Computed values

compound & space group & functional & remark & highest zone-center phonon frequency [cm-1] \\
\hline
Nb1 Ti1 Zn4 & F-43m & MACE-MPA-0 (machine-learned potential) & without LO-TO splitting & 297 \\